First-principles data

formula	system	theory	remark	result
cubic diamond (carbon)	Ni diffusing interstitially, path: the lowest for long-range travel, charge 0	GGA-PBEsol	-	E<sub>mig</sub> 0.28 eV
atomic O on free-standing single-layer MoSe<sub>2</sub>	coverage of 0.66 nm⁻²	rev-vdW-DF2//r2SCAN+rVV10	not checked against measurements	adsorption energy E<sub>ads</sub> (negative = exothermic) -3.13 eV; binding energy relative to ½ O<sub>2</sub> (negative = more stable than ½ O<sub>2</sub>) -0.05 eV
an interstitial N2 molecule in amorphous In-Ga-Zn oxide (In:Ga:Zn = 3:2:1)	at a site beside a void where it rests at charge 0 as an N2 molecule, with N bonded to Zn at 2.43 Å, and N bonded to no metal, Fermi level at the conduction band minimum, against N2 gas	r²SCAN	a learned potential made the glass; not checked against measurements; without dispersion; one site in one model	ΔE<sub>f</sub> (charge 0) 1.21 eV
AlN(0001), with OH on three in four of the top Al atoms and H2O on the rest	band of the torsion of OH bonded to Al (mixed with the torsion of OH2 bonded to Al; one mode per cell), 1.0 nm² cell	rev-vdW-DF2	the slab has an unscreened polarization field	harmonic frequency 642 1/cm
the reaction Rh(acac)(cod)* → Rh(CH3C(O)CHC(CH2)O)(cod)* + H* on Rh(211)	acac: acetylacetonate, cod: 1,5-cyclooctadiene	RPBE//rev-vdW-DF2	-	barrier height from the adsorbed reactant to the transition state 0.48 eV; transition-state level on the energy profile, with the gas-phase reactant as zero 0.58 eV
second intermediate in the aqueous cleavage of the Si-H bond of SiH(SiH3)2-H (a cluster model of silicon) by OH⁻ with N(CH3)4⁺	3 further explicit waters, etchant at 1 mol/L, its parts already together, associative path; at this point: with the bond broken and a new group on the center	B3LYP-D4/C-PCM	-	Si–H distance to the leaving group 3.503 Å; length of the new Si-O bond 1.651 Å; angle subtended at the central atom by the added group and the leaving group 34 degrees
dissociation of GaH<sub>3</sub>(AsH<sub>3</sub>)⁺ into GaH<sub>3</sub> and AsH<sub>3</sub>⁺ in the gas phase	-	ωB97M-V//ωB97X-D3(BJ)	not checked against measurements	dissociation energy at 0 K 0.83 eV
a-HfO<sub>2</sub> (6.7 OH/nm²)	reaction HfCl4 → HfCl3* + Cl* at a full inhibitor layer of (dimethylamino)trimethylsilane (bound by SiMe3(NMe2) + H* → SiC3H9* + C2H7N; 2.5 per nm²), less one molecule per cell,, surface cell area 1.19 nm², p = 10 Pa	transition-state theory on r2SCAN+rVV10	not checked against measurements; an unconfirmed saddle; in the adsorbed product the ligand only bridges to the surface; one patch of a glass that a learned potential made; the product can fall back, so it assumes a further step that takes 1 s; with estimated vibrations	lg(r<sub>net</sub> / s⁻¹) per site, competing pathways excluded, T = 150 °C -2.9; lg(r<sub>net</sub> / s⁻¹) per site, competing pathways excluded, T = 250 °C -2.2; lg(r<sub>net</sub> / s⁻¹) per site, competing pathways excluded, T = 350 °C -1.7